Ti₂ZnBi₃ (No. 115) | r²SCAN | formation enthalpy: -0.10 eV atom⁻¹
BaSe₂ (barium diselenide) (No. 140) | r2SCAN+rVV10 | formation enthalpy: -1.63 eV atom⁻¹
Sr3SiO5 (I4/mcm) | a fit to the RPA's screening (on r2SCAN's bands) | inverse screening length: 1.43 Å⁻¹
BiMg8RhSn14O40 (Pm) | r²SCAN | bulk modulus: 149 GPa